Within revTPSS, orthorhombic In2BSbAs2 in #44 is found to have a DOS within ~0.2 eV of E_F of 0.136 states/eV per atom. Within DFT (PBEsol), tetragonal ZrTiZnGa in #119 (biaxially strained by -1.2% in the (001) plane) is found to have a DOS within ~0.2 eV of E_F of 0.775 states/eV per atom, an average electron speed at the Fermi level of 3.442 10⁵ m/s, an E(ε) − E(0) of 2.181 meV per atom and a mean in-plane stress σ_∥ (positive = tensile) of -1.609 GPa.